First-principles data

B-for-Si substitution in the near-interface region of SiO2 on polar-oriented 4H-SiC, 1.5 Å into the amorphous SiO2 from interface 2, the C face, (000-1), of 4H-SiC against SiO2, at a site bonded to 1 C + 3 O
functional: TASK
remark: one site in one model; one charge is only metastable; the same calculation in HSE06 missed its lab check
position of the +1/0 charge transition level relative to the valence-band maximum of 4H-SiC: -0.53 eV